Calculated properties

Q: What does B3LYP-D4/C-PCM give for Si-O bond breaking by H2PO4⁻(aq) in SiO2 modeled as a Si(OH)2F-OSi(OH)3 cluster (3 further explicit waters, etchant at 1 mol/L, associative path) (remark: this method missed its lab check)?
A: The ΔG at 25 °C from the lower to the upper of the two points defining the ωB97M-V barrier is 58.0 kJ mol⁻¹.

Q: What does B3LYP-D4/C-PCM give for the aqueous cleavage of the Si-H bond of Si(OSiH3)(SiH3)(OH)-H (a cluster model of silicon with oxygen) by F⁻ (3 further explicit waters, etchant at 1 mol/L, associative path) (remark: this method missed its lab check)?
A: The ΔG at 25 °C from the lower to the upper of the two points defining the ωB97M-V barrier is 82.8 kJ mol⁻¹.

Q: What does B3LYP-D4/C-PCM give for the aqueous cleavage of the Ge-H bond of GeH(GeH3)2-H (a cluster model of germanium) by water (helped by ethylenediamine) (3 further explicit waters, etchant at 1 mol/L, associative path) (remark: this method missed its lab check; rough, as its top isn't a saddle; ωB97M-V's barriers for Ge and SiGe are far above those from measured etch rates)?
A: The ΔG at 25 °C from the lower to the upper of the two points defining the ωB97M-V barrier is 168.1 kJ mol⁻¹.

Q: What does B3LYP-D4/C-PCM give for Si–N bond scission by aqueous HF/CH3COOH in the SiN_x model cluster Si(NH2)3-N(SiH3)2 (3 further explicit waters, etchant at 1 mol/L, its parts already together, associative path) (remark: this method missed its lab check; probably overstates the barrier, as another protonated group would leave first; another path, with a much lower barrier, may be taken instead; ωB97M-V's Si-N barriers are far below those from measured etch rates)?
A: The ΔG at 25 °C from the lower to the upper of the two points defining the ωB97M-V barrier is 85.1 kJ mol⁻¹.

Task: estimate the B3LYP-D4/C-PCM result for the aqueous cleavage of the Si-O bond of C8H24O4Si4 (SMILES C[Si]1(C)O[Si](C)(C)O[Si:1](C)(C)[O:2][Si](C)(C)O1, between its mapped atoms) by OH⁻ (3 further explicit waters, etchant at 1 mol/L, associative path) (remark: this method missed its lab check).
Answer: ΔG at 25 °C from the lower to the upper of the two points defining the ωB97M-V barrier 100.1 kJ mol⁻¹

Q: What does B3LYP-D4/C-PCM give for the aqueous cleavage of the Si-O bond of Si(OH)2-O in the ring Si(OH)2O(Si(OH)2O)2 (a cluster model of strained SiO2) by OH⁻ (3 further explicit waters, etchant at 1 mol/L, associative path) (remark: this method missed its lab check)?
A: The ΔG at 25 °C from the lower to the upper of the two points defining the ωB97M-V barrier is 71.8 kJ mol⁻¹.

Q: What does B3LYP-D4/C-PCM give for aqueous-phase Si–N bond scission by F⁻/NH4⁺ in the SiN_x model cluster SiF3-NHSiH3 (3 further explicit waters, etchant at 1 mol/L, its parts already together, associative path) (remark: this method missed its lab check; ωB97M-V's Si-N barriers are far below those from measured etch rates)?
A: The ΔG at 25 °C from the lower to the upper of the two points defining the ωB97M-V barrier is 38.7 kJ mol⁻¹.

Task: estimate the B3LYP-D4/C-PCM result for the oxidation of the Si–H bond in the silicon cluster model Si(SiH3)2(OH)–H by peracetic acid in water (3 further explicit waters, etchant at 1 mol/L, multistep oxidation) (remark: this method missed its lab check).
Answer: ΔG at 25 °C from the lower to the upper of the two points defining the ωB97M-V barrier 81.4 kJ mol⁻¹

Q: What does B3LYP-D4/C-PCM give for Ge-O bond breaking by OH⁻(aq) in GeO2 modeled as a Ge(OH)F2-OGe(OH)3 cluster (3 further explicit waters, etchant at 1 mol/L, associative path) (remark: this method missed its lab check)?
A: The ΔG at 25 °C from the lower to the upper of the two points defining the ωB97M-V barrier is 56.0 kJ mol⁻¹.

Task: estimate the B3LYP-D4/C-PCM result for the aqueous cleavage of the P-O bond of PO(OH)2-OPO(OH)2 (a cluster model of phosphosilicate glass) by water (helped by H3PO4) (3 further explicit waters, etchant at 1 mol/L, direct path with no adduct) (remark: this method missed its lab check).
Answer: ΔG at 25 °C from the lower to the upper of the two points defining the ωB97M-V barrier 119.8 kJ mol⁻¹

Q: What does B3LYP-D4/C-PCM give for the aqueous cleavage of the Sc-O bond of ScF2(H2O)-OSc(OH)2(H2O) (a cluster model of Sc2O3) by water (3 further explicit waters, in pure water, hydrolysis) (remark: this method missed its lab check; the metal has fewer neighbors than in many solids, so may react far more easily than its film; the metal may hold too few waters; ωB97M-V's barriers on metals are below measured ones; forms with a further bridge, which can be much lower, were left out)?
A: The ΔG at 25 °C from the lower to the upper of the two points defining the ωB97M-V barrier is 43.1 kJ mol⁻¹.

Q: What does B3LYP-D4/C-PCM give for H2SO4 attack on an In(OH)2(H2O)-AsH2 cluster representing InAs with In–As bond rupture in aqueous medium (3 further explicit waters, etchant at 1 mol/L, its parts already together, a path on which the metal first binds the new group) (remark: this method missed its lab check; the metal has fewer neighbors than in many solids, so may react far more easily than its film; the metal may hold too few waters; ωB97M-V's barriers on metals are below measured ones)?
A: The ΔG at 25 °C from the lower to the upper of the two points defining the ωB97M-V barrier is 90.2 kJ mol⁻¹.

Q: What does B3LYP-D4/C-PCM give for NH3-assisted hydrolysis of the Si–O bond in the SiO2 cluster model Si(OSiH3)F2-OSiH3 in aqueous solution (3 further explicit waters, etchant at 1 mol/L, associative path) (remark: this method missed its lab check)?
A: The ΔG at 25 °C from the lower to the upper of the two points defining the ωB97M-V barrier is 53.6 kJ mol⁻¹.

Q: What does B3LYP-D4/C-PCM give for the aqueous cleavage of the Nb-O bond of NbO(OH)2-ONbO(OH)2 (a cluster model of Nb2O5) by OH⁻ (3 further explicit waters, etchant at 1 mol/L, hydrolysis) (remark: this method missed its lab check; the metal has fewer neighbors than in many solids, so may react far more easily than its film; the metal may hold too few waters; ωB97M-V's barriers on metals are below measured ones; forms with a further bridge, which can be much lower, were left out)?
A: The ΔG at 25 °C from the lower to the upper of the two points defining the ωB97M-V barrier is 44.5 kJ mol⁻¹.

Task: estimate the B3LYP-D4/C-PCM result for the aqueous oxidation of the Ge-Si bond of GeH2-Si on an edge of a ten-atom cage cut from silicon and capped with H, as on a (100) face, with Si elsewhere (a cluster model of SiGe) by HO2⁻ (3 further explicit waters, etchant at 1 mol/L, multistep oxidation) (remark: this method missed its lab check; ωB97M-V's barriers for Ge and SiGe are far above those from measured etch rates).
Answer: ΔG at 25 °C from the lower to the upper of the two points defining the ωB97M-V barrier 54.2 kJ mol⁻¹

Task: estimate the B3LYP-D4/C-PCM result for the aqueous cleavage of the Si-Ge bond of Si(OSiH3)2(GeH3)-GeH3 (a cluster model of SiGe under its native oxide) by HF (3 further explicit waters, etchant at 1 mol/L, associative path) (remark: this method missed its lab check; ωB97M-V's barriers for Ge and SiGe are far above those from measured etch rates).
Answer: ΔG at 25 °C from the lower to the upper of the two points defining the ωB97M-V barrier 90.4 kJ mol⁻¹

Q: What does B3LYP-D4/C-PCM give for the aqueous cleavage of the Ge-Si bond of GeH2(SiH3)-SiH3 (a cluster model of SiGe) by HO2⁻ (keeping its O-O bond) (3 further explicit waters, etchant at 1 mol/L, direct path with no adduct) (remark: this method missed its lab check; rough, as its top isn't a saddle; ωB97M-V's barriers for Ge and SiGe are far above those from measured etch rates)?
A: The ΔG at 25 °C from the lower to the upper of the two points defining the ωB97M-V barrier is 134.6 kJ mol⁻¹.

Q: What does B3LYP-D4/C-PCM give for the aqueous cleavage of the Ti-N bond of Ti(NH2)3-NHTi(NH2)3 (a cluster model of a nitrogen-rich nitride of Ti) by F⁻ (3 further explicit waters, etchant at 1 mol/L, a path on which the metal first binds the new group) (remark: this method missed its lab check; rough, as its top isn't a saddle; the metal has fewer neighbors than in many solids, so may react far more easily than its film; the metal may hold too few waters; ωB97M-V's barriers on metals are below measured ones; forms with a further bridge, which can be much lower, were left out)?
A: The ΔG at 25 °C from the lower to the upper of the two points defining the ωB97M-V barrier is 30.9 kJ mol⁻¹.

Q: What does B3LYP-D4/C-PCM give for the aqueous cleavage of the Ge-Si bond of Ge(OH)3-SiH3 (a cluster model of SiGe) by HF (3 further explicit waters, etchant at 1 mol/L, associative path) (remark: this method missed its lab check; ωB97M-V's barriers for Ge and SiGe are far above those from measured etch rates)?
A: The ΔG at 25 °C from the lower to the upper of the two points defining the ωB97M-V barrier is 182.9 kJ mol⁻¹.

Q: What does B3LYP-D4/C-PCM give for the aqueous cleavage of the Si-N bond of Si(NH2)2F-NHSiH3 (a cluster model of silicon nitride) by water (helped by NH3) (3 further explicit waters, etchant at 1 mol/L, associative path) (remark: this method missed its lab check; probably overstates the barrier, as another protonated group would leave first; another path, with a much lower barrier, may be taken instead; ωB97M-V's Si-N barriers are far below those from measured etch rates)?
A: The ΔG at 25 °C from the lower to the upper of the two points defining the ωB97M-V barrier is 41.7 kJ mol⁻¹.

Task: estimate the B3LYP-D4/C-PCM result for the Si–O bond-breaking reaction of Si(OH)3-OSn(OH)3 (a molecular model of tin silicate) with HF and H3O⁺ acting together in water (3 further explicit waters, etchant at 1 mol/L, its parts already together, associative path) (remark: this method missed its lab check; the metal has fewer neighbors than in many solids, so may react far more easily than its film; the metal may hold too few waters; forms with a further bridge, which can be much lower, were left out).
Answer: ΔG at 25 °C from the lower to the upper of the two points defining the ωB97M-V barrier 58.7 kJ mol⁻¹

Task: estimate the B3LYP-D4/C-PCM result for the etch reaction in which H3PO4 in water breaks the Zn-O bond of Zn(OH)(H2O)2-OIn(OH)2(H2O) (a cluster mimicking IGZO, ITO or another oxide of In, Ga, Zn or Sn) (3 further explicit waters, etchant at 1 mol/L, a path on which the metal first binds the new group) (remark: this method missed its lab check; the metal has fewer neighbors than in many solids, so may react far more easily than its film; the metal may hold too few waters; ωB97M-V's barriers on metals are below measured ones; forms with a further bridge, which can be much lower, were left out).
Answer: ΔG at 25 °C from the lower to the upper of the two points defining the ωB97M-V barrier 23.7 kJ mol⁻¹

Task: estimate the B3LYP-D4/C-PCM result for the splitting of the Si–Si bond of the SiGe model cluster Si(GeH3)2(OH)-SiH3 on reaction with the F⁻ anion under aqueous conditions (3 further explicit waters, etchant at 1 mol/L, associative path) (remark: this method missed its lab check).
Answer: ΔG at 25 °C from the lower to the upper of the two points defining the ωB97M-V barrier 89.7 kJ mol⁻¹

Task: estimate the B3LYP-D4/C-PCM result for the aqueous cleavage of the Si-Si bond of Si(SiH3)2(OH)-SiH3 (a cluster model of silicon) by HF2⁻ (3 further explicit waters, etchant at 1 mol/L, associative path) (remark: this method missed its lab check; rough, as its top isn't a saddle).
Answer: ΔG at 25 °C from the lower to the upper of the two points defining the ωB97M-V barrier 95.4 kJ mol⁻¹